First-principles data

compound & symmetry & system & method & remark & result \\
\hline
wurtzite AlN & P63mc, No. 186 & Na_Al defect, net spin 2 μB at charge +2 and 3 μB at charge +1 & HSE & the spin is unsure; may be a broken-symmetry spin state; such energies were too low in their lab check & vertical PL energy, conduction band electron captured by the defect at q = +2 5.09 eV; E_abs for hole photoemission to the valence band from q = +2 (vertical) 0.50 eV \\
monoclinic HfO2 & - & Zr_Hf–Sr_Hf pair, charge -1, spin 1/2, about C1 symmetry, nucleus: Hf with 7 O at 1.97 to 2.28 Å, 2.1 Å from the atom with the most spin & PBEsol on HSE06 geometries & - & Voronoi atomic spin population ρ -0.008 electrons \\
a-SiO2 (4.1 OH/nm²) & - & reaction O-H* + O-Zr(NEt2)3* → (O)2Zr(NEt2)2* + HNEt2 (later ligand exchange; following O-H* + Zr(NEt2)4 → O-Zr(NEt2)3* + HNEt2; the grafted Zr is bonded to one O of the surface), 1.45 nm² cell & r2SCAN+rVV10 & one patch of a glass that a learned potential made & ΔZPE‡ -0.10 eV \\
reaction Hf(MeCp)2(NH2)* → Hf(MeCp)2(NH)* + H* on Hf/N-terminated HfN(100) & - & - & harmonic transition-state theory on optB88-vdW//rev-vdW-DF2 & the same calculation in rev-vdW-DF2 missed its lab check on barriers; an adsorbate's ring lies on the surface, and has nearly left its metal & log₁₀(k_−1/s⁻¹), reverse step, per site with θ = 1 for each reacting adsorbate, T = 300 °C -6.9 \\
amorphous Ga2O3 & - & one Ne atom, at one cell's bottleneck, in a ring of 5 Ga and 5 O atoms, centred 1.52 Å from the nearest atom of the undisturbed glass, closest contact Ne to O 2.22 Å, at the transition state & r2SCAN+rVV10 & a learned potential made the glass; bonds of the glass change & highest harmonic frequency from the guest-only partial Hessian 390 cm^-1; guest harm. vib. freq. (2nd highest, glass fixed) 320 cm^-1 \\
the reaction CH3CHC* → CH2CHC* + H* on Si/Ti-terminated Ti5Si3(0001) & - & - & RPBE//rev-vdW-DF2 & not checked against measurements; the program warned about an electronic state & ΔrE for separately adsorbed species -0.87 eV \\
hexagonal Ru & P63/mmc, No. 194 & B-H interstitial pair, 96-site supercell, 2.72 Å apart, sharing 2 host neighbours, B beside 6 Ru, H beside 6 Ru & RPBE on rescaled r2SCAN geometries & not checked against measurements & pair binding energy (positive when binding is favorable) -0.020 eV \\
Hf-O bond cleavage of the Hf silicate cluster model Hf(OH)3-OSi(OH)3 by acid hydrolysis with H3O⁺ in water & - & 3 further explicit waters, etchant at 1 mol/L, hydrolysis & ωB97M-V/C-PCM//B3LYP-D4 & this method missed its lab check; the metal has fewer neighbors than in many solids, so may react far more easily than its film; the metal may hold too few waters; ωB97M-V's barriers on metals are below measured ones; forms with a further bridge, which can be much lower, were left out & activation free energy at 25 °C (largest rise from the reactants or any earlier minimum) 59.7 kJ/mol; log10(k_Eyring/s⁻¹) per bond at 25 °C with 1 mol/L etchant 2.3 \\
wurtzite ZnO & - & Ni_Zn defect, charge 0, spin 1, about Cs symmetry, nucleus: O with 1 Ni at 1.97 Å and 3 Zn at 1.97 to 1.98 Å, 1.97 Å from the atom with the most spin, mean of 2 alike & DD-PBE0 on HSE06 geometries & - & ¹⁷O isotropic hyperfine coupling constant -16.0 MHz; ¹⁷O anisotropic HFCC A_aniso (A∥ = A_iso + 2A_aniso) -4.74 MHz; oxygen-17 quadrupole coupling constant (QCC) -0.34 MHz; Voronoi atomic spin population ρ 0.054 electrons \\
clean β2(2×4) reconstruction of GaAs(001) & - & reaction H2O(g) → OH* + H* (dissociative adsorption; OH goes to the Ga atom and H to the As atom) at a threefold atom at the trench's edge and the dimer atom that it bears (bare Ga and bare As), 2.55 nm² cell & HSE06-D3(BJ)//r2SCAN+rVV10 & r2SCAN+rVV10 missed its lab check on barriers & activation barrier relative to the adsorbed state 1.34 eV; relative energy of the transition state (zero = separated reactants) 0.51 eV; reverse barrier height Eb,rev 1.08 eV \\
bare α-Al2O3(0001) & - & Ta atom (bonded to 5 F, and to 3 O of the surface) of intact adsorbed TaF5, coverage 0.73 per nm² & r2SCAN on r2SCAN+rVV10 geometries & less sure, as electrons probably drifted into a level that the hole pulls down & Bader charge on Ta in the core-hole state, including the charge of the hole 2.94 e; adsorbate Bader electron gain in the core-hole state (overstates charge transfer) 0.64 \\
interstitial C atom in the vicinity of the a-HfO2/a-InGaZn4O7 interface & - & 4.3 Å into the amorphous HfO2 from interface 1, bonded to 3 O at charge +4, bonded to 1 Hf + 2 O at charge +2 & r²SCAN & one site in one model; includes a wider rearrangement of the stack; not converged with the cell's size; the same calculation in HSE06 missed its lab check & effective correlation energy U_eff at charge state +3 -1.74 eV \\